- CrScO₄ in Cmcm, no. 63, Mn dopant on a Cr site, on 1 of 6 sublattice sites: hybrid DFT (HSE06) near-Fermi-level density of states (DOS, window half-width ≈ 0.4 eV) 0.000 states/eV per atom, net spin magnetisation per cell 7 μB, maximum local spin moment 1.595 μB
- Y2Pt6P in C2/m, neutral Pt vacancy (next to 1 P), 36-atom cell: DFT (r2SCAN) near-Fermi-level density of states (DOS, window half-width ≈ 0.4 eV) 0.385 states/eV per atom
- CoRuY₂Si₂ in P4̄m2, no. 115, neutral missing Y atom, periodic cell with 24 atoms: HISS near-Fermi-level density of states (DOS, window half-width ≈ 0.4 eV) 0.368 states/eV per atom
- ZnRuTi₂ in P4/mmm, no. 123, neutral H at an interstitial site, periodic cell with 32 atoms: OFR2 near-Fermi-level density of states (DOS, window half-width ≈ 0.4 eV) 0.545 states/eV per atom
- In₃YN₄ in Pm3̄m, no. 221: LDA (VWN) (remark: doubtful: the average over energy may be far from the value at the Fermi level itself, and can even change the other way) near-Fermi-level density of states (DOS, window half-width ≈ 0.4 eV) 0.256 states/eV per atom
- Pd₇MgAs₂Te₂ in I4/mmm, no. 139: HSEsol near-Fermi-level density of states (DOS, window half-width ≈ 0.4 eV) 0.323 states/eV per atom
- Zr6CoSn2 in P-62m, neutral Zr vacancy (13-fold site), 27-atom cell: DFT (LDA) near-Fermi-level density of states (DOS, window half-width ≈ 0.4 eV) 1.042 states/eV per atom
- W₄NbTa₃ in Pmmm, no. 47, neutral missing Ta atom (site 1 of 2), periodic cell with 32 atoms: DFT (r2SCAN) near-Fermi-level density of states (DOS, window half-width ≈ 0.4 eV) 0.766 states/eV per atom
- PdVS₂ in P6̄m2, no. 187, neutral missing Pd atom, periodic cell with 36 atoms: vdW-DF2 near-Fermi-level density of states (DOS, window half-width ≈ 0.4 eV) 0.675 states/eV per atom
- BiAu₃Sr₂ in Fmmm, no. 69, neutral missing Bi atom, periodic cell with 36 atoms: HSE12s near-Fermi-level density of states (DOS, window half-width ≈ 0.4 eV) 0.335 states/eV per atom
- GaPt₄Si in P4/mmm, no. 123, neutral missing Si atom, periodic cell with 24 atoms: DFT (PBEsol) near-Fermi-level density of states (DOS, window half-width ≈ 0.4 eV) 0.334 states/eV per atom
- AgIr₂LiO₆ in R3, no. 146, neutral missing Li atom, periodic cell with 40 atoms: DFT (PBEsol) near-Fermi-level density of states (DOS, window half-width ≈ 0.4 eV) 0.676 states/eV per atom
- Sn₄Ir₃RhBa₂ in P4̄m2, no. 115, neutral Rh antisite on the Sn site (site 1 of 3), periodic cell with 30 atoms: r²SCAN+SOC near-Fermi-level density of states (DOS, window half-width ≈ 0.4 eV) 0.623 states/eV per atom
- Sn₃Au₂In₂ in I4mm, no. 107, Hg dopant on an In site (12-fold site), on 1 of 10 sublattice sites: hybrid DFT (HSE06) near-Fermi-level density of states (DOS, window half-width ≈ 0.4 eV) 0.344 states/eV per atom
- Ag₅Se₄ in I4/m, no. 87, Sb dopant on an Ag site (6-fold site), on 1 of 15 sublattice sites: DFT (PBEsol) near-Fermi-level density of states (DOS, window half-width ≈ 0.4 eV) 0.403 states/eV per atom
- VMo₃S₆Se₂ in P3m1, no. 156, neutral O at an interstitial site, periodic cell with 36 atoms: rev-vdW-DF2+U (remark: doubtful: the cells may differ in a second way, such as a distortion that only some of them made, so their differences needn't come from the stated change) near-Fermi-level density of states (DOS, window half-width ≈ 0.4 eV) 0.122 states/eV per atom, spin polarisation of the electronic states near the Fermi level 1.62 %, net spin magnetisation per cell 3.182 μB, maximum local spin moment 1.145 μB
- NbO2 in Cmcm: r²SCAN-L near-Fermi-level density of states (DOS, window half-width ≈ 0.4 eV) 0.440 states/eV per atom
- Au₆NiMg in P4/mmm, no. 123, Ca dopant on a Mg site, on 1 of 4 sublattice sites: hybrid DFT (HSE06) near-Fermi-level density of states (DOS, window half-width ≈ 0.4 eV) 0.299 states/eV per atom
- ZnCuPtSr in R3m, no. 160: hybrid DFT (HSE06) (remark: doubtful) near-Fermi-level density of states (DOS, window half-width ≈ 0.4 eV) 0.304 states/eV per atom
- In₃Ir in P4₂/mnm, no. 136, Tl dopant on an In site (2-fold site), on 1 of 24 sublattice sites: r²SCAN+SOC near-Fermi-level density of states (DOS, window half-width ≈ 0.4 eV) 0.303 states/eV per atom
- Ni₇B₃ in P6₃mc, no. 186, neutral missing B atom, periodic cell with 40 atoms: r²SCAN+rVV10 near-Fermi-level density of states (DOS, window half-width ≈ 0.4 eV) 0.671 states/eV per atom
- MgMoPt6 in P4/mmm, neutral Mg-on-Pt antisite (next to 4 Mo and 8 Pt), 32-atom cell: DFT (PBEsol) near-Fermi-level density of states (DOS, window half-width ≈ 0.4 eV) 0.614 states/eV per atom
- ZnAuGe in F4̄3m, no. 216, Cd dopant on an Au site, on 1 of 8 sublattice sites: DFT (PBEsol) near-Fermi-level density of states (DOS, window half-width ≈ 0.4 eV) 0.281 states/eV per atom
- Y5InAl2 in Fmmm, neutral Y vacancy (9-fold site), 32-atom cell: vdW-DF3-opt1 near-Fermi-level density of states (DOS, window half-width ≈ 0.4 eV) 1.118 states/eV per atom
- Ir₅Sc₆ in Immm, no. 71: hybrid DFT (HSE06) near-Fermi-level density of states (DOS, window half-width ≈ 0.4 eV) 0.350 states/eV per atom
- PdTi₂Si₂ in P4/mbm, no. 127: BEEF-vdW near-Fermi-level density of states (DOS, window half-width ≈ 0.4 eV) 0.622 states/eV per atom
- NiIrCa in C2/m, no. 12, neutral Ni antisite on the Ir site, periodic cell with 36 atoms: optB88-vdW near-Fermi-level density of states (DOS, window half-width ≈ 0.4 eV) 0.763 states/eV per atom
- TiCo2As2 in P-3m1: DFT (r2SCAN) near-Fermi-level density of states (DOS, window half-width ≈ 0.4 eV) 0.788 states/eV per atom
- W₂NbCN₂ in Amm2, no. 38: WC near-Fermi-level density of states (DOS, window half-width ≈ 0.4 eV) 0.300 states/eV per atom
- Al₅RhZr in P4/mmm, no. 123: r²SCAN+SOC near-Fermi-level density of states (DOS, window half-width ≈ 0.4 eV) 0.295 states/eV per atom
- NbWCo6 in P-6m2, neutral C interstitial, 24-atom cell: hybrid DFT (HSE06) near-Fermi-level density of states (DOS, window half-width ≈ 0.4 eV) 0.285 states/eV per atom, spin polarisation of the electronic states near the Fermi level 24.57 %, net spin magnetisation per cell 13.86 μB, maximum local spin moment 1.343 μB
- PtYSi in Pnma, no. 62, neutral Pt antisite on the Si site, periodic cell with 24 atoms: rev-vdW-DF2 near-Fermi-level density of states (DOS, window half-width ≈ 0.4 eV) 0.483 states/eV per atom